1. SrAg₃Zn₂ (Cmcm, no. 63): DFT-r2SCAN imaginary part of the interband dielectric function at 3 eV 5.2, imaginary part of the interband dielectric function at 5 eV 3.8
2. BiNbNiSe₃ (P2₁/m, no. 11): DFT-r2SCAN imaginary part of the interband dielectric function at 0.5 eV 37, imaginary part of the interband dielectric function at 0.75 eV 30, imaginary part of the interband dielectric function at 1 eV 15, imaginary part of the interband dielectric function at 1.25 eV 13, imaginary part of the interband dielectric function at 1.5 eV 12, imaginary part of the interband dielectric function at 2 eV 15
3. Sr3Ni6Sb4P2 (Immm): DFT-r2SCAN imaginary part of the interband dielectric function at 3 eV 8.9, imaginary part of the interband dielectric function at 5 eV 6.6
4. Pd8In2Te (P4/mmm): DFT-r2SCAN imaginary part of the interband dielectric function at 0.5 eV 34, imaginary part of the interband dielectric function at 0.75 eV 61, imaginary part of the interband dielectric function at 1 eV 62, imaginary part of the interband dielectric function at 1.25 eV 63, imaginary part of the interband dielectric function at 1.5 eV 43, imaginary part of the interband dielectric function at 2 eV 21